Computed values

With SevenNet-l3i5 (machine-learned potential), we obtain for tetragonal Hf<sub>3</sub>C<sub>2</sub>N (I4/mmm) a formation energy of -1.32 eV/atom.
Calculations on trigonal V<sub>2</sub>PdAuS<sub>4</sub> (P-3m1) with DFT-PBEsol yield a formation energy of -0.82 eV/atom.
Calculations on Ba2Sr2Mg4Si3Ge (I4mm) with DFT-PBEsol yield a formation energy of -0.46 eV/atom.
Calculations on CdSnSeO6 (P312) with DFT (LDA) yield a formation energy of -1.32 eV/atom.
With DFT-r2SCAN, we obtain for rhombohedral B<sub>4</sub>AlP<sub>3</sub>As<sub>2</sub> (R3m) a formation energy of -0.23 eV/atom.
Calculations on rhombohedral Ca<sub>4</sub>As<sub>2</sub>BrI (R-3m) with SevenNet-0 (machine-learned potential) yield a formation energy of -1.54 eV/atom.
Calculations on cubic ScNi<sub>4</sub>In (F-43m) with DFT-r2SCAN yield a formation energy of -0.41 eV/atom.
Calculations on trigonal Hf<sub>2</sub>SiN<sub>4</sub> (P-3m1) with DFT-PBEsol yield a formation energy of -0.99 eV/atom.